Relaxed structures from a DFT study of these cases:
- N on O's site with added F near the interface of amorphous SiO2 on amorphous InGaZnO4
- N on O's site near the interface of amorphous SiO2 on amorphous InGaZnO4

They can include metastable forms and reference structures, such as a clean host or a free molecule. Learned potentials proposed many of the starting structures, and made any amorphous part.

A periodic cell (FGa20In20NO149Si35Zn20, charge +6), relaxed in r2SCAN:
246
Lattice="11 0 0 0 11 0 0 0 26.3236" pbc="T T T"
Si 9.339 10.072 0.09
Zn 8.739 2.075 0.325
O 7.674 10.049 0.262
O 4.561 10.27 0.339
O 6.715 1.884 0.397
Zn 0.608 5.734 0.36
O 9.894 0.553 0.501
Ga 6.191 0.145 0.646
O 1.953 2.413 0.615
O 4.654 3.671 0.649
O 1.668 7.421 0.577
O 1.865 10.328 0.738
In 5.454 5.769 0.943
O 9.726 5.937 0.995
O 6.802 7.383 1.105
O 10.09 9.045 1.107
In 0.756 0.933 1.51
O 9.068 3.312 1.791
In 8.807 7.513 1.84
Ga 0.949 8.745 1.83
Zn 2.938 3.646 1.856
O 1.125 4.766 2.102
Zn 4.501 9.557 2.519
O 5.976 10.997 2.453
Ga 10.595 3.809 2.659
O 4.302 5.483 2.667
O 2.634 8.673 2.838
O 0.366 2.196 3.137
Zn 7.899 2.679 3.066
O 10.899 7.636 3.143
O 0.596 10.431 3.1
O 3.406 2.607 3.438
O 8.173 8.692 3.445
Zn 7.521 10.472 3.534
Zn 0.744 5.981 3.65
Zn 3.585 7.092 3.551
O 7.027 5.628 3.835
O 6.274 3.012 3.904
Ga 5.44 4.665 3.881
O 8.549 1.093 3.968
In 5.065 1.335 3.999
O 5.117 8.238 4.073
Ga 2.128 10.099 4.112
O 3.858 10.654 4.088
O 10.164 4.681 4.313
Zn 6.829 7.517 4.425
In 10.587 0.848 4.564
O 2.3 6.306 4.819
In 9.805 8.405 4.815
Ga 2.534 2.398 5.031
O 6.411 10.984 5.144
O 1.592 0.836 5.356
O 4.675 4.809 5.535
In 8.289 5.178 5.461
Zn 5.056 9.596 5.502
O 1.666 9.236 5.664
O 9.702 10.265 5.742
O 8.247 7.242 5.776
O 4.181 2.078 5.988
O 1.733 3.777 5.957
Zn 10.803 3.834 6.076
Ga 1.696 7.509 6.124
In 7.986 0.946 6.154
O 10.903 7.287 6.235
O 9.909 2.055 6.259
Ga 3.019 5.111 6.321
Ga 5.312 3.493 6.775
O 7.014 4.238 6.936
O 3.875 10.402 6.85
O 9.548 4.918 7.211
O 5.775 8.611 7.163
In 1.821 10.733 7.194
O 6.205 1.778 7.425
O 2.653 6.605 7.394
Ga 4.514 0.957 7.592
Ga 9.882 6.716 7.647
Zn 9.784 9.928 7.688
O 3.822 4.111 7.85
O 7.889 10.603 7.885
Zn 10.45 1.832 8.246
Ga 7.265 8.816 8.193
O 9.034 8.212 8.339
Zn 4.25 9.187 8.326
O 0.183 0.015 8.412
O 2.849 1.327 8.53
Ga 7.847 3.816 8.542
O 6.158 6.508 8.453
O 8.591 2.113 8.664
O 2.24 9.107 8.683
Ga 2.563 3.159 8.768
O 0.69 3.338 8.848
Ga 7.072 0.923 8.993
O 0.146 6.362 8.99
O 5.266 0.042 9.14
N 5.205 6.464 9.152
In 2.061 7.095 9.386
O 4.47 7.44 9.416
Ga 10.705 4.707 9.659
O 6.532 3.202 9.802
O 8.827 4.863 9.81
O 6.894 8.764 10.048
Zn 0.91 9.673 10.038
O 3.322 3.11 10.538
F 2.855 5.582 10.526
O 7.403 0.34 10.803
Zn 5.117 3.975 10.945
O 10.316 10.266 10.9
In 2.927 1.084 10.96
In 5.529 10.095 11.019
O 6.207 5.728 11.227
O 1.409 8.089 11.197
In 8.561 9.248 11.187
O 3.391 10.129 11.174
O 9.67 2.317 11.439
In 7.659 2.391 11.413
O 0.286 4.874 11.41
Ga 8.047 5.614 11.353
Zn 2.042 4.05 11.679
O 8.933 7.181 11.834
Ga 10.549 0.812 11.927
O 1.193 1.61 11.938
O 4.973 8.345 12.326
O 5.784 2.539 12.376
In 0.316 6.796 12.479
O 8.04 4.223 12.628
Ga 5.46 6.598 12.642
Zn 10.113 3.814 12.681
In 2.803 8.864 12.864
O 3.509 1.41 13.025
O 5.677 10.95 13.071
O 4.404 5.246 13.154
Si 5.062 1.444 13.415
O 7.664 9.386 13.384
O 2.266 6.804 13.461
O 9.986 10.974 13.505
O 2.156 4.131 13.603
O 10.549 8.354 13.715
O 10.235 5.517 13.759
Zn 8.705 7.739 13.797
O 1.47 10.183 13.814
Ga 5.82 9.163 13.867
Si 3.025 5.449 14.029
In 1.821 2.019 14.098
O 10.799 2.633 14.122
Zn 8.085 0.06 14.234
O 6.456 7.222 14.188
Si 10.957 9.838 14.231
O 8.239 1.955 14.392
In 6.75 3.493 14.374
O 4.148 9.085 14.69
O 5.411 2.003 14.851
Si 9.6 2.469 15.183
Si 9.815 5.424 15.308
O 8.59 6.559 15.447
O 9.143 3.974 15.642
O 6.411 4.984 15.622
O 3.395 5.601 15.581
Si 6.925 6.462 15.613
O 10.46 9.937 15.784
O 2.136 2.052 16.065
O 0.086 5.722 16.201
Si 4.126 9.664 16.236
O 5.58 10.441 16.225
O 9.991 1.469 16.366
O 2.847 10.575 16.496
O 8.037 10.797 16.471
O 6.496 7.364 16.849
Si 9.664 10.928 16.786
O 4.426 3.654 17.048
Si 3.601 5.031 17.095
Si 2.528 1.01 17.217
Si 6.611 0.135 17.29
O 4.205 8.509 17.331
O 6.361 1.725 17.446
O 2.11 4.882 17.716
Si 0.617 5.5 17.717
Si 5.262 7.442 17.935
Si 5.016 2.497 18.004
O 4.492 6.039 18.006
O 3.854 1.373 18.08
O 1.314 0.87 18.257
O 10.013 10.653 18.312
O 0.595 6.981 18.356
O 10.581 4.506 18.453
O 6.573 10.438 18.736
Si 10.987 0.683 19.141
O 10.11 2.027 19.269
O 5.911 7.972 19.321
O 5.39 3.136 19.438
Si 10.362 3.546 19.737
O 2.646 8.002 19.691
Si 1.154 7.379 19.809
Si 5.955 9.503 19.917
O 4.412 9.857 20.264
O 3.168 4.178 20.422
O 0.215 8.48 20.524
O 0.393 0.106 20.573
O 0.704 3.501 20.629
O 9.087 4.068 20.601
Si 4.731 3.901 20.691
O 1.234 6.041 20.7
Si 3.396 8.777 20.905
O 5.404 5.359 20.958
Si 1.775 4.585 21.112
O 6.737 9.67 21.315
Si 0.71 9.759 21.395
O 4.127 7.644 21.817
O 2.28 9.583 21.753
O 4.888 2.998 22.024
Si 8.796 3.948 22.18
Si 5.081 6.388 22.162
O 7.482 3.08 22.504
O 6.492 6.992 22.643
O 1.933 4.63 22.721
O 6.081 0.826 22.789
O 8.95 8.071 22.816
O 10.917 9.845 22.783
Si 6.789 10.379 22.789
Si 6.072 2.42 22.947
O 10.151 3.36 22.851
O 8.617 5.407 22.907
O 8.379 10.644 23.04
Si 7.979 6.857 23.214
O 4.392 5.52 23.383
Si 9.475 9.511 23.362
Si 2.951 4.974 23.905
O 6.159 9.519 24.011
Si 10.569 3.358 24.402
O 5.726 2.805 24.503
O 0.717 2.24 24.656
O 2.998 3.598 24.794
O 2.391 6.213 24.831
O 7.829 6.882 24.855
O 9.669 9.496 24.969
O 2.947 0.82 25.127
O 9.111 3.09 25.131
O 10.91 4.811 25.087
O 2.867 9.001 25.087
Si 2.202 2.282 25.319
In 6.367 8.297 25.582
In 8.768 5.155 25.674
Si 2.84 7.495 25.724
Si 3.052 10.394 25.917
Si 5.905 3.188 26.045
O 4.413 7.245 26.174
O 6.853 4.517 26.252

A periodic cell (FGa20In20NO149Si35Zn20, charge +4), relaxed in r2SCAN:
246
Lattice="11 0 0 0 11 0 0 0 26.3236" pbc="T T T"
Si 9.377 10.092 0.131
O 4.733 10.294 0.079
O 7.715 10.108 0.272
Zn 8.839 2.109 0.369
O 9.975 0.565 0.526
O 6.79 1.942 0.466
Zn 0.529 5.783 0.49
O 1.591 7.481 0.55
Ga 6.242 0.202 0.658
O 1.992 2.501 0.661
O 4.686 3.673 0.675
O 2.074 10.438 0.796
In 5.414 5.814 0.947
O 9.629 6.025 0.988
O 6.699 7.477 1.136
O 10.057 9.046 1.173
In 0.857 0.94 1.54
O 9.132 3.332 1.845
Zn 2.959 3.719 1.95
In 8.691 7.54 1.914
Ga 0.904 8.691 1.919
O 1.109 4.82 2.197
O 5.942 10.936 2.435
Zn 4.561 9.461 2.642
Ga 10.656 3.771 2.744
O 4.274 5.454 2.677
O 2.643 8.617 2.835
Zn 7.94 2.614 3.062
O 0.619 10.393 3.081
O 0.413 2.151 3.185
O 10.883 7.587 3.177
O 3.382 2.608 3.497
Zn 7.519 10.438 3.532
Zn 3.559 7.052 3.648
O 8.145 8.649 3.58
O 6.281 2.998 3.802
O 8.594 1.03 3.946
Ga 5.476 4.665 3.87
O 7.009 5.691 3.878
Zn 0.727 5.98 3.867
In 5.049 1.338 3.982
O 5.103 8.188 4.126
Ga 2.145 10.043 4.098
O 3.831 10.669 4.08
O 10.193 4.603 4.396
In 10.609 0.794 4.607
Zn 6.806 7.54 4.763
In 9.855 8.353 4.875
O 2.304 6.339 4.951
O 6.407 0.028 5.107
Ga 2.548 2.35 5.107
O 1.585 0.807 5.426
In 8.313 5.095 5.411
O 4.673 4.676 5.508
Zn 5.087 9.655 5.48
O 1.608 9.213 5.618
O 9.732 10.211 5.79
O 8.406 7.111 5.867
O 4.184 1.935 6.037
O 1.752 3.757 6.02
In 7.986 0.901 6.163
Zn 10.821 3.762 6.182
O 10.974 7.048 6.157
O 9.87 2.011 6.283
Ga 3.058 5.123 6.287
Ga 1.672 7.603 6.426
Ga 5.304 3.368 6.792
O 6.993 4.179 6.846
O 6.098 8.363 6.858
O 3.934 10.127 7.051
In 1.845 10.646 7.238
O 9.486 4.819 7.272
O 6.231 1.682 7.429
O 3.002 6.701 7.371
Ga 9.93 6.648 7.623
Zn 4.326 8.24 7.602
Ga 4.551 0.776 7.683
O 3.827 4.075 7.838
Zn 9.888 9.898 7.762
O 7.925 10.579 7.89
Ga 7.367 8.764 8.108
Zn 10.42 1.81 8.322
O 9.13 8.166 8.321
O 1.516 8.751 8.283
Ga 7.951 3.898 8.424
O 0.209 0.079 8.463
O 2.845 1.258 8.489
O 6.114 6.287 8.606
O 8.586 2.173 8.747
Ga 2.547 3.09 8.701
O 0.69 3.289 8.849
O 0.334 6.199 8.835
Ga 7.094 0.855 9.043
N 5.241 6.144 9.284
O 5.27 0.296 9.372
In 2.167 7.101 9.473
O 4.238 7.791 9.468
O 6.56 3.432 9.681
Ga 10.759 4.687 9.691
O 8.876 4.928 9.822
O 6.891 8.782 9.927
Zn 0.871 9.618 10.033
O 3.277 3.089 10.493
In 4.965 9.532 10.477
F 2.978 5.588 10.638
O 7.678 0.471 10.781
Zn 5.091 3.923 10.829
In 2.92 1.069 10.945
O 2.874 10.042 10.923
O 10.309 10.218 10.978
In 7.838 2.549 11.137
O 6.181 5.763 11.222
O 1.304 7.998 11.223
In 8.386 9.489 11.221
Ga 8.044 5.686 11.347
O 9.829 2.368 11.437
O 0.325 4.904 11.428
Zn 2.092 4.096 11.7
O 8.849 7.277 11.858
Ga 10.54 0.78 11.963
O 1.229 1.508 12.054
O 5.879 2.545 12.207
O 4.713 8.231 12.264
O 5.384 10.742 12.32
O 8.083 4.238 12.538
In 0.165 6.823 12.503
Ga 5.348 6.543 12.636
Zn 10.201 3.788 12.738
In 2.615 8.826 12.845
Si 5.213 1.223 12.986
O 3.635 1.502 12.975
O 4.319 5.2 13.175
O 7.507 9.532 13.403
O 2.167 6.789 13.52
O 9.877 10.991 13.547
O 2.118 4.105 13.63
Ga 5.67 9.272 13.557
O 10.238 5.49 13.795
Zn 8.541 7.858 13.786
O 10.424 8.361 13.809
O 1.375 10.158 13.867
In 1.879 1.964 14.086
In 6.79 3.348 14.127
Si 2.949 5.44 14.054
O 6.387 7.202 14.098
O 10.904 2.681 14.231
Zn 7.877 0.246 14.336
Si 10.841 9.861 14.274
O 6.01 1.276 14.379
O 8.404 2.101 14.435
O 4.131 9.332 14.575
Si 9.707 2.568 15.288
Si 9.797 5.498 15.335
O 6.385 4.841 15.361
O 8.499 6.547 15.376
Si 6.841 6.348 15.472
O 3.351 5.607 15.604
O 9.265 4.046 15.809
O 10.421 9.984 15.849
O 2.24 2.014 16.04
O 0.022 5.931 16.249
Si 4.104 9.682 16.193
O 5.536 10.421 16.388
O 10.024 1.53 16.463
O 8.013 10.897 16.498
O 2.824 10.537 16.6
O 6.405 7.123 16.792
Si 9.643 10.998 16.831
O 4.378 3.678 17.059
Si 3.517 5.039 17.118
O 4.134 8.363 17.093
Si 2.514 1.008 17.247
Si 6.591 0.2 17.322
O 6.288 1.79 17.373
O 2.015 4.875 17.707
Si 0.558 5.588 17.738
Si 5.19 7.403 17.849
Si 4.97 2.527 18.022
O 3.82 1.402 18.143
O 4.373 6.035 18.081
O 1.278 0.928 18.271
O 0.624 7.048 18.41
O 9.966 10.723 18.369
O 10.51 4.618 18.496
O 6.642 10.583 18.804
Si 10.963 0.75 19.174
O 5.869 8.081 19.163
O 10.096 2.106 19.327
O 5.407 3.152 19.446
O 2.683 8.135 19.667
Si 10.33 3.634 19.77
Si 1.224 7.452 19.836
Si 5.985 9.561 19.88
O 4.461 9.95 20.27
O 3.169 4.097 20.44
O 0.37 0.157 20.605
O 0.681 3.608 20.642
O 0.265 8.515 20.579
Si 4.743 3.904 20.707
O 9.082 4.161 20.68
O 1.394 6.118 20.72
O 5.351 5.394 20.929
Si 3.434 8.877 20.898
Si 1.812 4.622 21.122
O 6.791 9.655 21.273
Si 0.738 9.822 21.423
O 4.163 7.72 21.786
O 2.321 9.681 21.753
O 4.958 3.032 22.054
Si 5.088 6.442 22.131
Si 8.823 4.002 22.262
O 6.541 6.996 22.53
O 7.536 3.091 22.57
O 1.967 4.652 22.73
Si 6.838 10.367 22.75
O 6.137 0.827 22.765
O 10.964 9.862 22.824
O 10.199 3.443 22.907
O 8.998 8.073 22.874
Si 6.122 2.417 22.981
O 8.423 10.642 23.029
O 8.606 5.433 23.057
Si 7.954 6.916 23.26
O 4.408 5.601 23.375
Si 9.52 9.525 23.4
Si 2.962 5.068 23.912
O 6.203 9.46 23.918
O 5.771 2.768 24.547
Si 10.607 3.438 24.465
O 0.767 2.333 24.704
O 3.029 3.719 24.842
O 2.37 6.336 24.758
O 7.712 6.967 24.88
O 9.72 9.528 25.006
O 3.003 0.933 25.128
O 2.845 9.084 25.081
O 9.145 3.144 25.174
O 10.927 4.891 25.151
Si 2.253 2.385 25.368
In 8.744 5.238 25.64
In 6.251 8.419 25.626
Si 2.78 7.577 25.717
Si 3.145 10.482 25.884
Si 5.948 3.214 26.082
O 6.847 4.579 26.246
O 4.338 7.292 26.201

A periodic cell (FGa20In20NO149Si35Zn20, charge +3, net moment 1 μB), relaxed in r2SCAN:
246
Lattice="11 0 0 0 11 0 0 0 26.3236" pbc="T T T"
Si 9.489 10.086 0.16
O 7.838 10.164 0.318
Zn 9.027 2.072 0.4
O 10.186 0.526 0.529
O 6.918 1.984 0.538
Zn 0.521 5.773 0.531
O 1.547 7.515 0.59
Ga 6.361 0.242 0.668
O 1.991 2.597 0.662
O 4.753 3.648 0.706
In 5.408 5.828 0.945
O 9.618 6.026 0.967
O 6.704 7.478 1.103
O 2.748 10.732 1.093
O 10.08 8.987 1.196
In 1.092 0.922 1.607
O 9.146 3.316 1.864
In 8.659 7.508 1.925
Zn 2.953 3.772 1.992
Ga 0.787 8.552 2.071
O 1.078 4.829 2.244
O 5.833 10.894 2.375
Zn 4.35 9.503 2.585
O 4.219 5.422 2.653
Ga 10.661 3.728 2.776
O 2.52 8.544 2.909
Zn 7.872 2.584 2.995
O 0.613 10.354 3.03
O 0.426 2.11 3.203
O 10.752 7.49 3.252
O 3.291 2.539 3.468
Zn 7.425 10.407 3.498
O 8.102 8.644 3.556
O 6.206 2.949 3.733
Zn 3.511 7.01 3.681
Ga 5.429 4.621 3.848
O 6.962 5.641 3.802
O 8.532 0.995 3.884
In 4.975 1.295 3.953
Zn 0.648 5.92 3.989
O 5.037 8.178 4.05
O 3.758 10.625 4.116
Ga 2.068 10.015 4.166
O 10.155 4.537 4.426
In 10.53 0.76 4.577
Zn 6.728 7.513 4.673
In 9.751 8.307 4.944
O 2.26 6.296 4.978
O 6.343 0.001 5.067
Ga 2.475 2.289 5.096
O 1.515 0.734 5.411
In 8.261 5.065 5.378
O 4.622 4.629 5.488
Zn 5.03 9.607 5.476
O 1.451 9.149 5.627
O 8.277 7.074 5.801
O 9.657 10.193 5.78
O 4.124 1.882 5.997
O 1.697 3.701 6.022
In 7.918 0.858 6.147
Zn 10.762 3.704 6.231
O 10.9 6.953 6.177
O 9.805 1.962 6.262
Ga 3.013 5.073 6.301
Ga 1.584 7.569 6.499
O 6.978 4.047 6.748
Ga 5.261 3.29 6.757
O 6.064 8.383 6.805
O 3.86 10.046 7.041
O 9.411 4.799 7.275
In 1.787 10.573 7.257
O 6.163 1.609 7.401
O 2.92 6.632 7.39
Zn 4.368 8.065 7.618
Ga 4.486 0.696 7.659
Ga 9.945 6.576 7.715
O 3.787 3.987 7.821
Zn 9.843 9.857 7.766
O 7.883 10.535 7.878
Ga 7.319 8.704 8.098
Zn 10.338 1.748 8.332
O 9.094 8.114 8.279
O 1.357 8.674 8.265
O 2.781 1.193 8.439
Ga 7.927 3.884 8.376
O 0.151 0.039 8.473
N 5.52 6.09 8.578
O 6.655 6.306 8.584
O 8.514 2.143 8.721
Ga 2.471 3.007 8.659
O 0.618 3.231 8.803
O 0.344 6.112 8.886
Ga 7.035 0.806 9.028
O 5.206 0.289 9.365
In 2.177 7.082 9.495
O 4.099 7.898 9.469
O 6.51 3.465 9.6
Ga 10.753 4.598 9.754
O 8.885 4.853 9.842
O 6.856 8.805 9.913
Zn 0.851 9.606 10.068
O 3.222 3.083 10.428
Zn 4.976 4.314 10.36
In 4.885 9.514 10.442
F 3.202 5.561 10.613
O 7.643 0.486 10.762
In 2.92 1.093 10.993
O 2.772 10.075 10.95
O 10.282 10.212 11.011
In 7.771 2.584 11.089
O 6.169 5.795 11.204
O 1.284 7.957 11.229
In 8.342 9.509 11.204
Ga 8.002 5.687 11.312
O 9.782 2.363 11.413
O 0.387 4.875 11.454
Zn 2.181 4.115 11.726
O 8.853 7.261 11.831
Ga 10.513 0.793 11.974
O 1.204 1.516 12.089
O 5.912 2.536 12.22
O 4.681 8.244 12.278
O 5.308 10.767 12.265
O 8.101 4.248 12.518
In 0.116 6.822 12.51
Ga 5.356 6.556 12.614
Zn 10.174 3.782 12.727
In 2.585 8.823 12.846
Si 5.214 1.241 12.973
O 3.636 1.562 12.997
O 4.312 5.275 13.257
O 7.471 9.554 13.36
Ga 5.633 9.339 13.51
O 9.85 0.009 13.572
O 2.121 6.813 13.559
O 2.125 4.135 13.655
Zn 8.477 7.846 13.75
O 10.239 5.48 13.816
O 10.357 8.365 13.817
O 1.34 10.13 13.878
In 1.865 2.008 14.099
In 6.764 3.376 14.05
Si 2.932 5.484 14.097
O 6.438 7.179 14.079
O 10.879 2.691 14.232
Zn 7.863 0.277 14.31
Si 10.804 9.855 14.283
O 6.002 1.208 14.371
O 8.371 2.142 14.478
O 4.129 9.373 14.574
Si 9.692 2.591 15.303
O 6.41 4.815 15.371
Si 9.806 5.511 15.358
O 8.508 6.549 15.41
Si 6.852 6.328 15.464
O 3.301 5.634 15.66
O 9.3 4.064 15.864
O 10.416 9.987 15.867
O 2.234 2.038 16.056
Si 4.103 9.704 16.189
O 0.036 5.956 16.27
O 5.529 10.435 16.423
O 10.034 1.545 16.469
O 8.016 10.922 16.488
O 2.823 10.557 16.608
Si 9.642 0.017 16.833
O 6.382 7.102 16.777
O 4.38 3.712 17.111
O 4.125 8.372 17.072
Si 3.502 5.061 17.161
Si 6.601 0.231 17.311
Si 2.516 1.027 17.254
O 6.288 1.818 17.374
O 2.005 4.87 17.764
Si 0.564 5.615 17.759
Si 5.183 7.422 17.834
Si 4.975 2.541 18.043
O 4.348 6.072 18.119
O 3.822 1.417 18.152
O 1.288 0.937 18.291
O 0.674 7.082 18.416
O 9.957 10.761 18.379
O 10.497 4.68 18.538
O 6.693 10.624 18.795
O 5.884 8.121 19.13
Si 10.969 0.772 19.186
O 10.134 2.147 19.357
O 5.42 3.124 19.486
O 2.743 8.224 19.64
Si 10.332 3.68 19.799
Si 1.311 7.489 19.823
Si 6.045 9.591 19.857
O 4.54 10.007 20.293
O 3.17 3.987 20.509
O 0.368 0.16 20.616
O 0.338 8.516 20.599
O 0.667 3.699 20.692
O 9.069 4.176 20.71
O 1.561 6.156 20.685
Si 4.753 3.863 20.753
O 5.3 5.381 20.934
Si 3.495 8.936 20.889
Si 1.855 4.651 21.149
O 6.897 9.671 21.223
Si 0.787 9.837 21.431
O 2.379 9.736 21.744
O 4.218 7.764 21.765
O 5.016 3.021 22.111
Si 5.118 6.468 22.114
Si 8.846 4.011 22.297
O 6.613 6.962 22.431
O 7.582 3.077 22.629
Si 6.934 10.346 22.716
O 6.206 0.795 22.788
O 1.999 4.748 22.759
O 0.039 9.845 22.847
O 10.233 3.467 22.921
O 9.061 8.063 22.885
Si 6.176 2.384 23.03
O 8.513 10.642 23.019
O 8.63 5.436 23.107
Si 7.974 6.938 23.256
O 4.446 5.688 23.402
Si 9.59 9.513 23.418
O 6.345 9.34 23.815
Si 2.983 5.196 23.942
Si 10.669 3.474 24.471
O 5.833 2.702 24.604
O 0.861 2.398 24.662
O 2.397 6.495 24.746
O 3.063 3.862 24.898
O 7.699 6.987 24.865
O 9.785 9.514 25.024
O 3.084 1.047 25.14
O 10.974 4.935 25.146
O 9.232 3.143 25.21
O 2.812 9.238 25.253
Si 2.316 2.489 25.383
In 8.76 5.252 25.607
In 6.274 8.47 25.622
Si 2.76 7.686 25.794
Si 3.38 10.631 25.922
Si 6.026 3.21 26.124
O 5.018 10.382 26.076
O 6.868 4.613 26.221
O 4.309 7.382 26.29

A periodic cell (FGa20In20NO149Si35Zn20, charge +4), relaxed in r2SCAN:
246
Lattice="11 0 0 0 11 0 0 0 26.3236" pbc="T T T"
Si 9.505 10.1 0.152
O 7.859 10.178 0.335
Zn 9.041 2.073 0.387
O 10.212 0.535 0.524
O 6.93 1.992 0.547
Zn 0.531 5.776 0.505
O 1.56 7.514 0.591
Ga 6.373 0.248 0.659
O 2.003 2.596 0.661
O 4.77 3.652 0.716
In 5.417 5.831 0.929
O 9.629 6.024 0.952
O 6.709 7.485 1.091
O 2.793 10.732 1.111
O 10.1 8.998 1.187
In 1.109 0.927 1.602
O 9.149 3.312 1.857
In 8.668 7.521 1.88
Zn 2.963 3.779 1.974
Ga 0.787 8.555 2.059
O 1.081 4.835 2.235
O 5.822 10.92 2.368
Zn 4.293 9.564 2.533
O 4.218 5.434 2.643
Ga 10.659 3.737 2.762
O 2.505 8.556 2.918
Zn 7.859 2.593 2.973
O 0.613 10.372 3.034
O 0.443 2.129 3.202
O 10.751 7.505 3.248
O 3.313 2.571 3.477
O 8.097 8.65 3.522
Zn 7.413 10.412 3.47
Zn 3.516 7.023 3.654
O 6.224 2.952 3.787
Ga 5.413 4.614 3.835
O 6.953 5.63 3.792
O 8.523 1 3.876
Zn 0.652 5.928 3.945
In 4.975 1.304 3.953
O 5.032 8.2 4.028
O 3.749 10.642 4.121
Ga 2.061 10.026 4.17
O 10.141 4.56 4.41
In 10.528 0.776 4.554
Zn 6.723 7.503 4.59
In 9.724 8.32 4.918
O 2.248 6.325 4.971
Ga 2.47 2.314 5.088
O 6.337 10.997 5.064
O 1.506 0.765 5.419
In 8.241 5.081 5.38
Zn 5.038 9.599 5.446
O 4.609 4.649 5.477
O 1.467 9.181 5.655
O 8.243 7.097 5.791
O 9.649 10.207 5.763
O 4.114 1.909 6.021
O 1.687 3.73 6.005
In 7.918 0.863 6.109
Zn 10.752 3.726 6.186
O 10.881 7.006 6.182
O 9.796 1.979 6.255
Ga 3.003 5.094 6.287
Ga 1.588 7.566 6.447
Ga 5.248 3.337 6.761
O 6.935 4.151 6.81
O 6.005 8.373 6.867
O 3.851 10.102 7.021
O 9.41 4.806 7.263
In 1.777 10.622 7.257
O 6.178 1.653 7.397
O 2.93 6.671 7.386
Ga 4.494 0.742 7.65
Zn 4.243 8.232 7.606
Ga 9.906 6.595 7.691
Zn 9.82 9.882 7.74
O 3.775 4.046 7.819
O 7.873 10.558 7.862
Ga 7.298 8.744 8.088
Zn 10.355 1.783 8.298
O 9.065 8.133 8.273
O 1.46 8.72 8.314
Ga 7.903 3.894 8.392
O 0.134 0.052 8.459
O 2.794 1.228 8.484
O 6.077 6.284 8.59
O 8.534 2.171 8.746
Ga 2.502 3.059 8.694
O 0.64 3.253 8.839
O 0.302 6.15 8.873
Ga 7.044 0.835 9.011
O 5.225 0.264 9.336
N 5.208 6.133 9.271
In 2.135 7.07 9.494
O 4.199 7.767 9.472
O 6.514 3.444 9.652
Ga 10.726 4.629 9.727
O 8.849 4.907 9.818
O 6.861 8.767 9.919
Zn 0.826 9.587 10.051
O 3.24 3.069 10.482
In 4.933 9.514 10.466
O 7.638 0.466 10.749
F 2.967 5.567 10.662
Zn 5.055 3.926 10.813
O 2.843 10.024 10.927
In 2.891 1.051 10.951
O 10.28 10.208 10.999
In 7.815 2.548 11.089
O 6.163 5.763 11.216
O 1.28 7.975 11.24
In 8.348 9.491 11.211
Ga 8.024 5.684 11.34
O 9.799 2.353 11.441
O 0.306 4.875 11.451
Zn 2.075 4.071 11.716
O 8.836 7.268 11.855
Ga 10.521 0.773 11.978
O 1.208 1.506 12.067
O 5.857 2.547 12.176
O 4.702 8.225 12.264
O 5.36 10.743 12.292
O 8.068 4.227 12.521
In 0.147 6.807 12.526
Ga 5.346 6.54 12.64
Zn 10.164 3.773 12.753
In 2.603 8.811 12.853
Si 5.201 1.225 12.96
O 3.622 1.5 12.972
O 4.319 5.199 13.186
O 7.495 9.539 13.383
O 2.159 6.779 13.536
Ga 5.659 9.288 13.538
O 2.12 4.097 13.643
O 9.868 10.99 13.57
O 10.226 5.478 13.815
Zn 8.519 7.855 13.78
O 10.403 8.356 13.826
O 1.363 10.145 13.867
In 1.87 1.962 14.1
In 6.781 3.345 14.103
Si 2.95 5.433 14.067
O 6.396 7.197 14.096
O 10.896 2.682 14.239
Zn 7.886 0.255 14.329
O 6.016 1.272 14.342
Si 10.833 9.852 14.29
O 8.4 2.118 14.463
O 4.128 9.342 14.563
Si 9.708 2.58 15.309
O 6.391 4.83 15.352
Si 9.798 5.506 15.36
O 8.497 6.549 15.389
Si 6.841 6.338 15.472
O 3.356 5.596 15.616
O 9.282 4.054 15.847
O 10.44 9.987 15.87
O 2.252 2.027 16.05
Si 4.115 9.697 16.18
O 0.023 5.954 16.268
O 5.549 10.439 16.36
O 10.042 1.539 16.476
O 8.031 10.91 16.474
O 2.835 10.55 16.59
Si 9.656 0.008 16.84
O 6.398 7.103 16.794
O 4.398 3.693 17.102
Si 3.519 5.042 17.136
O 4.152 8.379 17.079
Si 6.607 0.215 17.293
Si 2.527 1.014 17.252
O 6.299 1.802 17.363
O 2.014 4.86 17.713
Si 0.576 5.609 17.751
Si 5.19 7.413 17.849
Si 4.987 2.525 18.044
O 3.836 1.399 18.146
O 4.351 6.061 18.096
O 1.294 0.921 18.278
O 0.698 7.074 18.406
O 9.963 10.752 18.385
O 10.515 4.668 18.53
O 6.685 10.588 18.764
Si 10.981 0.764 19.189
O 5.887 8.096 19.151
O 10.147 2.14 19.351
O 5.431 3.11 19.484
O 2.76 8.215 19.638
Si 10.344 3.673 19.797
Si 1.327 7.481 19.818
Si 6.052 9.576 19.858
O 4.55 10 20.293
O 3.179 3.974 20.494
O 0.385 0.154 20.615
O 0.353 8.51 20.591
O 0.677 3.69 20.69
Si 4.761 3.854 20.749
O 9.078 4.172 20.702
O 1.573 6.144 20.674
O 5.303 5.374 20.928
Si 3.507 8.928 20.891
Si 1.868 4.641 21.144
O 6.916 9.679 21.212
Si 0.801 9.829 21.429
O 2.391 9.728 21.744
O 4.228 7.758 21.768
O 5.02 3.02 22.112
Si 5.13 6.462 22.109
Si 8.855 4.01 22.29
O 6.626 6.957 22.418
O 7.587 3.085 22.628
Si 6.949 10.351 22.706
O 6.217 0.798 22.783
O 2.02 4.741 22.753
O 0.053 9.839 22.844
O 10.242 3.462 22.911
O 9.071 8.066 22.879
Si 6.184 2.385 23.029
O 8.526 10.647 23.011
O 8.646 5.436 23.104
Si 7.985 6.939 23.245
O 4.463 5.687 23.406
Si 9.6 9.516 23.41
O 6.357 9.342 23.802
Si 2.998 5.195 23.938
Si 10.681 3.471 24.459
O 5.841 2.695 24.607
O 0.872 2.396 24.659
O 2.406 6.493 24.742
O 3.075 3.864 24.902
O 7.706 6.988 24.855
O 9.789 9.521 25.018
O 3.092 1.045 25.148
O 10.986 4.933 25.132
O 9.243 3.143 25.201
O 2.816 9.243 25.261
Si 2.326 2.49 25.378
In 8.77 5.252 25.584
In 6.276 8.466 25.601
Si 2.767 7.686 25.788
Si 3.399 10.631 25.921
Si 6.038 3.213 26.122
O 5.036 10.379 26.069
O 6.878 4.617 26.214
O 4.317 7.386 26.285
